Computed values

compound	symmetry	theory	remark	mixing enthalpy with respect to P21/c K2Cd2O3 and P21/c K2Zn2O3 [meV per atom]
K4Zn3CdO6 (potassium zinc cadmium oxide)	P1, triclinic	DFT-HSE06	doubtful: it includes the strain energy of another functional's geometry	3.006